We ran hybrid DFT (HSE06) on a Fe_Zr center in monoclinic ZrO2 (charge -2, spin 2, about C1 symmetry, nucleus: Fe with 6 O at 2.09 to 2.34 Å, part of the defect and with the most spin) (remark: transition-metal guests' couplings missed their lab check; the orbital term is left out, and may be large) and found that its principal value of A(⁵⁷Fe) closest to zero is -10.6 MHz, its intermediate-magnitude eigenvalue of the iron-57 hyperfine A-tensor is -27.3 MHz, its largest-magnitude principal component of A(⁵⁷Fe) is -28.8 MHz and its core-electron contribution to the iron-57 contact hyperfine constant is -31.7 MHz.
We ran hybrid DFT (HSE06) on a Fe_Hf center in HfSiO4 (#141) (charge 0, spin 3, about C1 symmetry, nucleus: Fe with 6 O at 1.99 to 2.14 Å, part of the defect and with the most spin) (remark: transition-metal guests' couplings missed their lab check; the ground state is unsure; the orbital term is left out, and may be large) and found that its principal value of A(⁵⁷Fe) closest to zero is -18.2 MHz, its intermediate-magnitude eigenvalue of the iron-57 hyperfine A-tensor is -18.7 MHz, its largest-magnitude principal component of A(⁵⁷Fe) is -18.8 MHz and its core-electron contribution to the iron-57 contact hyperfine constant is -25.6 MHz.